{"compound": "gaseous Ti(CH3O)Br3", "method": "ωB97X-D3(BJ)", "dipole moment [D]": 3.88}
{"compound": "gaseous WOCl3I", "method": "ωB97X-D3(BJ)", "dipole moment [D]": 0.72}
{"compound": "gaseous BBr2OCH3", "method": "ωB97X-D3(BJ)", "dipole moment [D]": 2.57}
{"compound": "neutral Al atom interacting with a neutral Xe atom in vacuum", "system": "lowest electronic state found, positive if the Xe end is positive", "method": "scalar-relativistic r²SCAN", "dipole moment (0.25 Å apart) [D]": 1.67, "dipole moment (0.3 Å apart) [D]": 2.59, "dipole moment (0.35 Å apart) [D]": 1.18, "dipole moment (0.4 Å apart) [D]": -2.37, "dipole moment (0.45 Å apart) [D]": -2.63, "dipole moment (0.5 Å apart) [D]": -0.43}
{"compound": "neutral Ne atom interacting with a neutral Cd atom in vacuum", "system": "lowest electronic state found, positive if the Cd end is positive", "method": "scalar-relativistic r²SCAN", "dipole moment (1.1 Å apart) [D]": -4.72, "dipole moment (1.2 Å apart) [D]": -4.82, "dipole moment (1.3 Å apart) [D]": -4.48, "dipole moment (1.4 Å apart) [D]": -4.09, "dipole moment (1.5 Å apart) [D]": -3.72, "dipole moment (1.6 Å apart) [D]": -3.36}
{"compound": "gaseous AsMe2(NHMe)", "method": "PBE0-D3(BJ)", "dipole moment [D]": 1.18, "HOMO energy [eV]": -6.53, "theoretical HOMO-LUMO gap [eV]": 6.33, "zero-point energy [kJ/mol]": 336.9, "standard entropy at 298 K [J/(mol K)]": 376, "harmonic wavenumber of the strongest infrared band [cm-1]": 513}
{"compound": "neutral Cr atom interacting with a neutral Hg atom in vacuum", "system": "lowest electronic state found, positive if the Hg end is positive", "method": "scalar-relativistic r²SCAN", "dipole moment (0.7 Å apart) [D]": -2.65, "dipole moment (0.8 Å apart) [D]": -2.35, "dipole moment (0.9 Å apart) [D]": -2.34, "dipole moment (1 Å apart) [D]": -2.55, "dipole moment (1.1 Å apart) [D]": -2.96, "dipole moment (1.2 Å apart) [D]": -0.82}
{"compound": "gaseous [GaCl2(NEt2)]2", "method": "PBE0-D3(BJ)", "dipole moment [D]": 0.05, "HOMO energy [eV]": -8.15, "theoretical HOMO-LUMO gap [eV]": 7.42, "zero-point energy [kJ/mol]": 757.2, "standard entropy at 298 K [J/(mol K)]": 657, "harmonic wavenumber of the strongest infrared band [cm-1]": 426}
{"compound": "gaseous Cu(dmp)", "system": "dmp: 3-dimethylaminopropyl", "method": "PBE0-D3(BJ)", "dipole moment [D]": 3.66, "HOMO energy [eV]": -4.68, "theoretical HOMO-LUMO gap [eV]": 3.73, "zero-point energy [kJ/mol]": 437.5, "standard entropy at 298 K [J/(mol K)]": 389, "harmonic wavenumber of the strongest infrared band [cm-1]": 2981}
{"compound": "neutral N atom interacting with a neutral Te atom in vacuum", "system": "lowest electronic state found, positive if the Te end is positive", "method": "scalar-relativistic r²SCAN", "dipole moment (1.6 Å apart) [D]": 2.72, "dipole moment (1.8 Å apart) [D]": 2.67}
{"compound": "gaseous MoO(CH3)Cl2", "method": "ωB97X-D3(BJ)", "dipole moment [D]": 0.95}
{"compound": "gaseous SnMe", "method": "PBE0-D3(BJ)", "remark": "spin-orbit coupling is treated only roughly", "dipole moment [D]": 0.40, "HOMO energy [eV]": -4.58, "theoretical HOMO-LUMO gap [eV]": 1.86, "zero-point energy [kJ/mol]": 88.0, "standard entropy at 298 K [J/(mol K)]": 264, "harmonic wavenumber of the strongest infrared band [cm-1]": 476}
{"compound": "gaseous Co(C13H15)2 (C13H15 has SMILES CC(C)(C)[c-]1ccc2ccccc21)", "system": "from the crystal with space group P21/c, 2 formula units per primitive cell", "method": "rev-vdW-DF2", "dipole moment [D]": 0.06, "mean Co-C bond length [Å]": 2.109}
{"compound": "gaseous RhHF2", "method": "PBE0-D3(BJ)", "dipole moment [D]": 0.36, "HOMO energy [eV]": -8.24, "theoretical HOMO-LUMO gap [eV]": 3.49, "zero-point energy [kJ/mol]": 26.6, "standard entropy at 298 K [J/(mol K)]": 292, "harmonic wavenumber of the strongest infrared band [cm-1]": 718}
{"compound": "gaseous Te(SiMe3)2", "method": "PBE0-D3(BJ)", "dipole moment [D]": 1.97, "HOMO energy [eV]": -5.91, "theoretical HOMO-LUMO gap [eV]": 5.57, "zero-point energy [kJ/mol]": 587.3, "standard entropy at 298 K [J/(mol K)]": 545, "harmonic wavenumber of the strongest infrared band [cm-1]": 841}
{"compound": "gaseous HfCl4(thf)", "system": "thf: tetrahydrofuran", "method": "PBE0-D3(BJ)", "dipole moment [D]": 6.99, "HOMO energy [eV]": -8.63, "theoretical HOMO-LUMO gap [eV]": 7.06, "zero-point energy [kJ/mol]": 326.3, "standard entropy at 298 K [J/(mol K)]": 507, "harmonic wavenumber of the strongest infrared band [cm-1]": 368}
{"compound": "gaseous Cu(tfac)2", "system": "tfac: trifluoroacetylacetonato", "method": "PBE0-D3(BJ)", "dipole moment [D]": 0.10, "HOMO energy [eV]": -7.28, "theoretical HOMO-LUMO gap [eV]": 4.81, "zero-point energy [kJ/mol]": 475.0, "standard entropy at 298 K [J/(mol K)]": 644, "harmonic wavenumber of the strongest infrared band [cm-1]": 1676}
{"compound": "gaseous HfH(OMe)3", "method": "PBE0-D3(BJ)", "dipole moment [D]": 2.69, "HOMO energy [eV]": -7.58, "theoretical HOMO-LUMO gap [eV]": 7.27, "zero-point energy [kJ/mol]": 342.3, "standard entropy at 298 K [J/(mol K)]": 470, "harmonic wavenumber of the strongest infrared band [cm-1]": 1221}
{"compound": "gaseous BeI2", "system": "name: beryllium diiodide", "method": "ωB97M-V without VV10//ωB97X-D3(BJ)", "dipole moment [D]": 0.00}
{"compound": "gaseous Ir(SiH2Cl)(EtCp)Cl", "method": "ωB97X-D3(BJ)", "dipole moment [D]": 6.17}
{"compound": "gaseous C8H20Sb2 (SMILES C[CH2][Sb]([CH2]C)[Sb]([CH2]C)[CH2]C)", "system": "from the crystal with space group P-1, 2 formula units per primitive cell", "method": "rev-vdW-DF2", "remark": "the crystal's bond lengths may be wrong, to judge by measurements", "dipole moment [D]": 0.55, "lowest harmonic wavenumber [cm-1]": 31, "mean Sb-Sb bond length [Å]": 2.871, "mean Sb-C bond length [Å]": 2.212}
{"compound": "gaseous NbCl5", "method": "PBE0-D3(BJ)", "dipole moment [D]": 0.00, "HOMO energy [eV]": -9.15, "theoretical HOMO-LUMO gap [eV]": 4.86, "zero-point energy [kJ/mol]": 17.7, "standard entropy at 298 K [J/(mol K)]": 394, "harmonic wavenumber of the strongest infrared band [cm-1]": 438}
{"compound": "gaseous Ru(C6H5O)(C5H5) (C6H5O has SMILES [O-]C=C1C=CC=C1)", "system": "from the crystal with space group P212121, 4 formula units per primitive cell, hypothetical packing copied from the Fe analogue", "method": "rev-vdW-DF2", "dipole moment [D]": 4.17, "lowest harmonic wavenumber [cm-1]": 28, "mean Ru-C bond length [Å]": 2.184}
{"compound": "an isolated pair of neutral Sr and Rh atoms", "system": "lowest electronic state found, positive if the Rh end is positive", "method": "scalar-relativistic r²SCAN", "dipole moment (0.7 Å apart) [D]": -3.39, "dipole moment (0.8 Å apart) [D]": -2.05, "dipole moment (0.9 Å apart) [D]": -1.87, "dipole moment (1 Å apart) [D]": -2.43, "dipole moment (1.1 Å apart) [D]": -3.03, "dipole moment (1.2 Å apart) [D]": -3.62}
{"compound": "gaseous Si(iPr)4", "system": "name: tetraisopropylsilane", "method": "ωB97M-V without VV10//ωB97X-D3(BJ)", "dipole moment [D]": 0.00}
{"compound": "gaseous Ta((CH3)3CNH)(N(CH3)2)3(OH)", "method": "ωB97X-D3(BJ)", "dipole moment [D]": 1.81}
{"compound": "neutral Rb atom interacting with a neutral Ba atom in vacuum", "system": "lowest electronic state found, positive if the Ba end is positive", "method": "scalar-relativistic r²SCAN", "dipole moment (0.8 Å apart) [D]": 0.56, "dipole moment (0.9 Å apart) [D]": 0.88, "dipole moment (1 Å apart) [D]": 1.31, "dipole moment (1.1 Å apart) [D]": 1.69, "dipole moment (1.2 Å apart) [D]": 1.50, "dipole moment (1.3 Å apart) [D]": 0.59}
{"compound": "gaseous Zr(C13H14Si)(NMe2)2 (C13H14Si has SMILES c1c[cH-]c([Si]2(c3cc[cH-]c3)CCC2)c1)", "system": "from the crystal with space group P-1, 2 formula units per primitive cell", "method": "rev-vdW-DF2", "dipole moment [D]": 0.09, "mean Zr-N bond length [Å]": 2.098, "mean Zr-C bond length [Å]": 2.583}
{"compound": "gaseous WOI4", "method": "PBE0-D3(BJ)", "dipole moment [D]": 0.81, "HOMO energy [eV]": -7.07, "theoretical HOMO-LUMO gap [eV]": 2.05, "zero-point energy [kJ/mol]": 15.5, "standard entropy at 298 K [J/(mol K)]": 455}
{"compound": "gaseous TaEt", "method": "PBE0-D3(BJ)", "dipole moment [D]": 0.48, "HOMO energy [eV]": -4.72, "theoretical HOMO-LUMO gap [eV]": 2.70, "zero-point energy [kJ/mol]": 161.3, "standard entropy at 298 K [J/(mol K)]": 328, "harmonic wavenumber of the strongest infrared band [cm-1]": 3039}
{"compound": "gaseous Ir(CH2CHCHCH2)(SiH3)", "method": "ωB97X-D3(BJ)", "dipole moment [D]": 1.17}
{"compound": "gaseous Ga2I6", "system": "from the crystal with space group P21/c, 2 formula units per primitive cell", "method": "rev-vdW-DF2", "dipole moment [D]": 0.53, "lowest harmonic wavenumber [cm-1]": 10, "mean Ga-I bond length [Å]": 2.605}